Calculated properties

With scalar-relativistic MP2, we obtain for an isolated pair of neutral V and Xe atoms (lowest electronic state found, head-on collision, by centre-of-mass energy) (remark: not checked against measurements) a classical turning point at 1000 eV of 0.617 Å and a classical turning point at 3000 eV of 0.4358 Å.

With scalar-relativistic CCSD(T), we obtain for a pair of neutral Ne and Cr atoms in vacuum (lowest-lying state found, central collision (b = 0), energy in the centre-of-mass frame) (remark: not checked against measurements) a classical turning point at 1 eV of 1.943 Å, a classical turning point at 3 eV of 1.629 Å, a classical turning point at 10 eV of 1.340 Å, a classical turning point at 30 eV of 1.103 Å, a classical turning point at 100 eV of 0.814 Å and a classical turning point at 300 eV of 0.586 Å.

With scalar-relativistic r2SCAN, we obtain for a pair of neutral Se and Rh atoms in vacuum (lowest-lying state found, central collision (b = 0), energy in the centre-of-mass frame) (remark: not checked against measurements) a classical turning point at 1 eV of 1.728 Å, a classical turning point at 3 eV of 1.667 Å, a classical turning point at 10 eV of 1.532 Å, a classical turning point at 30 eV of 1.347 Å, a classical turning point at 100 eV of 1.110 Å and a classical turning point at 300 eV of 0.883 Å.

Calculations on a pair of neutral He and Sn atoms in vacuum (lowest-lying state found, central collision (b = 0), energy in the centre-of-mass frame) with scalar-relativistic PBE0 (remark: not checked against measurements) yield a classical turning point at 1000 eV of 0.2831 Å and a classical turning point at 3000 eV of 0.1605 Å.

Calculations on a pair of neutral Ti and Pt atoms in vacuum (lowest-lying state found, central collision (b = 0), energy in the centre-of-mass frame) with scalar-relativistic MP2 (remark: not checked against measurements) yield a classical turning point at 300 eV of 0.852 Å, a classical turning point at 1000 eV of 0.636 Å and a classical turning point at 3000 eV of 0.4543 Å.

Calculations on a pair of neutral Na and Cu atoms in vacuum (lowest-lying state found, central collision (b = 0), energy in the centre-of-mass frame) with scalar-relativistic LDA (remark: not checked against measurements) yield a classical turning point at 1000 eV of 0.4254 Å and a classical turning point at 3000 eV of 0.281 Å.

Calculations on a pair of neutral Ga and Lu atoms in vacuum (lowest-lying state found, central collision (b = 0), energy in the centre-of-mass frame) with scalar-relativistic ωB97M-V (remark: not checked against measurements) yield a classical turning point at 1 eV of 2.086 Å, a classical turning point at 3 eV of 1.940 Å, a classical turning point at 10 eV of 1.677 Å, a classical turning point at 30 eV of 1.397 Å, a classical turning point at 100 eV of 1.113 Å and a classical turning point at 300 eV of 0.875 Å.

Calculations on a pair of neutral N and Ge atoms in vacuum (lowest-lying state found, central collision (b = 0), energy in the centre-of-mass frame) with scalar-relativistic ωB97M-V (remark: not checked against measurements) yield a classical turning point at 1 eV of 1.320 Å, a classical turning point at 3 eV of 1.271 Å, a classical turning point at 10 eV of 1.163 Å, a classical turning point at 30 eV of 1.006 Å, a classical turning point at 100 eV of 0.780 Å and a classical turning point at 300 eV of 0.568 Å.

With scalar-relativistic r2SCAN, we obtain for an isolated pair of neutral P and Ge atoms (lowest electronic state found, head-on collision, by centre-of-mass energy) (remark: not checked against measurements) a classical turning point at 1000 eV of 0.4915 Å and a classical turning point at 3000 eV of 0.3252 Å.

Calculations on a pair of neutral H and Os atoms in vacuum (lowest-lying state found, central collision (b = 0), energy in the centre-of-mass frame) with scalar-relativistic MP2 (remark: not checked against measurements) yield a classical turning point at 300 eV of 0.3717 Å and a classical turning point at 1000 eV of 0.2237 Å.

Calculations on a pair of neutral Cl and Ni atoms in vacuum (lowest-lying state found, central collision (b = 0), energy in the centre-of-mass frame) with scalar-relativistic r2SCAN (remark: not checked against measurements) yield a classical turning point at 1000 eV of 0.484 Å and a classical turning point at 3000 eV of 0.3245 Å.

With scalar-relativistic Hartree-Fock, we obtain for an isolated pair of neutral N and W atoms (lowest electronic state found, head-on collision, by centre-of-mass energy) (remark: not checked against measurements) a classical turning point at 300 eV of 0.663 Å, a classical turning point at 1000 eV of 0.4598 Å and a classical turning point at 3000 eV of 0.3097 Å.

With scalar-relativistic Hartree-Fock, we obtain for a pair of neutral In and Lu atoms in vacuum (lowest-lying state found, central collision (b = 0), energy in the centre-of-mass frame) (remark: not checked against measurements) a classical turning point at 1000 eV of 0.728 Å and a classical turning point at 3000 eV of 0.536 Å.

With scalar-relativistic LDA, we obtain for a pair of neutral Si and K atoms in vacuum (lowest-lying state found, central collision (b = 0), energy in the centre-of-mass frame) (remark: not checked against measurements) a classical turning point at 1 eV of 2.034 Å, a classical turning point at 3 eV of 1.813 Å, a classical turning point at 10 eV of 1.504 Å, a classical turning point at 30 eV of 1.232 Å, a classical turning point at 100 eV of 0.945 Å and a classical turning point at 300 eV of 0.657 Å.

With scalar-relativistic Hartree-Fock, we obtain for a pair of neutral Cu and Tc atoms in vacuum (lowest-lying state found, central collision (b = 0), energy in the centre-of-mass frame) (remark: not checked against measurements) a classical turning point at 1000 eV of 0.606 Å and a classical turning point at 3000 eV of 0.4311 Å.

With scalar-relativistic Hartree-Fock, we obtain for a pair of neutral Ca and Cu atoms in vacuum (lowest-lying state found, central collision (b = 0), energy in the centre-of-mass frame) (remark: not checked against measurements) a classical turning point at 3000 eV of 0.3437 Å.

With scalar-relativistic r2SCAN, we obtain for a pair of neutral Cu and Xe atoms in vacuum (lowest-lying state found, central collision (b = 0), energy in the centre-of-mass frame) (remark: not checked against measurements) a classical turning point at 1 eV of 2.094 Å, a classical turning point at 3 eV of 1.889 Å, a classical turning point at 10 eV of 1.634 Å, a classical turning point at 30 eV of 1.381 Å, a classical turning point at 100 eV of 1.106 Å and a classical turning point at 300 eV of 0.877 Å.

With scalar-relativistic MP2, we obtain for a pair of neutral Mo and Os atoms in vacuum (lowest-lying state found, central collision (b = 0), energy in the centre-of-mass frame) (remark: not checked against measurements) a classical turning point at 1000 eV of 0.718 Å and a classical turning point at 3000 eV of 0.527 Å.

With scalar-relativistic CCSD(T), we obtain for an isolated pair of neutral Sb and Ir atoms (lowest electronic state found, head-on collision, by centre-of-mass energy) (remark: not checked against measurements; lacks spin-orbit coupling, which matters here) a classical turning point at 1 eV of 1.895 Å, a classical turning point at 3 eV of 1.836 Å, a classical turning point at 10 eV of 1.700 Å, a classical turning point at 30 eV of 1.516 Å, a classical turning point at 100 eV of 1.262 Å and a classical turning point at 300 eV of 1.011 Å.

Calculations on a pair of neutral Ca and I atoms in vacuum (lowest-lying state found, central collision (b = 0), energy in the centre-of-mass frame) with scalar-relativistic Hartree-Fock (remark: not checked against measurements) yield a classical turning point at 1000 eV of 0.610 Å and a classical turning point at 3000 eV of 0.4175 Å.

With scalar-relativistic r2SCAN, we obtain for a pair of neutral In and Cs atoms in vacuum (lowest-lying state found, central collision (b = 0), energy in the centre-of-mass frame) (remark: not checked against measurements) a classical turning point at 1 eV of 2.502 Å, a classical turning point at 3 eV of 2.271 Å, a classical turning point at 10 eV of 1.940 Å, a classical turning point at 30 eV of 1.617 Å, a classical turning point at 100 eV of 1.275 Å and a classical turning point at 300 eV of 1.006 Å.

Calculations on a pair of neutral Ca and Sn atoms in vacuum (lowest-lying state found, central collision (b = 0), energy in the centre-of-mass frame) with scalar-relativistic ωB97M-V (remark: not checked against measurements) yield a classical turning point at 1 eV of 2.307 Å, a classical turning point at 3 eV of 2.103 Å, a classical turning point at 10 eV of 1.752 Å, a classical turning point at 30 eV of 1.450 Å, a classical turning point at 100 eV of 1.129 Å and a classical turning point at 300 eV of 0.846 Å.

With scalar-relativistic PBE0, we obtain for a pair of neutral Ru and La atoms in vacuum (lowest-lying state found, central collision (b = 0), energy in the centre-of-mass frame) (remark: not checked against measurements) a classical turning point at 1000 eV of 0.715 Å and a classical turning point at 3000 eV of 0.519 Å.

With scalar-relativistic Hartree-Fock, we obtain for an isolated pair of neutral Na and Tc atoms (lowest electronic state found, head-on collision, by centre-of-mass energy) (remark: not checked against measurements) a classical turning point at 3000 eV of 0.3223 Å.

With scalar-relativistic CCSD(T), we obtain for a pair of neutral Co and Ta atoms in vacuum (lowest-lying state found, central collision (b = 0), energy in the centre-of-mass frame) (remark: not checked against measurements; lacks spin-orbit coupling, which matters here) a classical turning point at 3 eV of 1.555 Å, a classical turning point at 10 eV of 1.420 Å, a classical turning point at 30 eV of 1.254 Å and a classical turning point at 100 eV of 1.040 Å.

Calculations on a pair of neutral Se and Mo atoms in vacuum (lowest-lying state found, central collision (b = 0), energy in the centre-of-mass frame) with scalar-relativistic Hartree-Fock (remark: not checked against measurements) yield a classical turning point at 1000 eV of 0.627 Å and a classical turning point at 3000 eV of 0.452 Å.

Calculations on a pair of neutral Ti and Br atoms in vacuum (lowest-lying state found, central collision (b = 0), energy in the centre-of-mass frame) with scalar-relativistic ωB97M-V (remark: not checked against measurements) yield a classical turning point at 1000 eV of 0.546 Å and a classical turning point at 3000 eV of 0.3807 Å.

With scalar-relativistic PBE0, we obtain for a pair of neutral Ge and Cs atoms in vacuum (lowest-lying state found, central collision (b = 0), energy in the centre-of-mass frame) (remark: not checked against measurements) a classical turning point at 1 eV of 2.304 Å, a classical turning point at 3 eV of 2.090 Å, a classical turning point at 10 eV of 1.799 Å, a classical turning point at 30 eV of 1.507 Å, a classical turning point at 100 eV of 1.181 Å and a classical turning point at 300 eV of 0.912 Å.

With scalar-relativistic r2SCAN, we obtain for a pair of neutral He and Ag atoms in vacuum (lowest-lying state found, central collision (b = 0), energy in the centre-of-mass frame) (remark: not checked against measurements) a classical turning point at 1 eV of 1.715 Å, a classical turning point at 3 eV of 1.408 Å, a classical turning point at 10 eV of 1.125 Å, a classical turning point at 30 eV of 0.883 Å, a classical turning point at 100 eV of 0.632 Å and a classical turning point at 300 eV of 0.4439 Å.

Calculations on a pair of neutral Cd and Lu atoms in vacuum (lowest-lying state found, central collision (b = 0), energy in the centre-of-mass frame) with scalar-relativistic LDA (remark: not checked against measurements) yield a classical turning point at 1000 eV of 0.722 Å and a classical turning point at 3000 eV of 0.532 Å.

With scalar-relativistic MP2, we obtain for a pair of neutral Be and Lu atoms in vacuum (lowest-lying state found, central collision (b = 0), energy in the centre-of-mass frame) (remark: not checked against measurements) a classical turning point at 1 eV of 1.968 Å, a classical turning point at 30 eV of 1.057 Å, a classical turning point at 100 eV of 0.791 Å, a classical turning point at 300 eV of 0.571 Å, a classical turning point at 1000 eV of 0.3811 Å and a classical turning point at 3000 eV of 0.2441 Å.

With scalar-relativistic Hartree-Fock, we obtain for a pair of neutral Li and Ca atoms in vacuum (lowest-lying state found, central collision (b = 0), energy in the centre-of-mass frame) (remark: not checked against measurements) a classical turning point at 1 eV of 2.421 Å, a classical turning point at 3 eV of 1.860 Å, a classical turning point at 10 eV of 1.310 Å, a classical turning point at 30 eV of 0.979 Å, a classical turning point at 100 eV of 0.649 Å and a classical turning point at 300 eV of 0.4211 Å.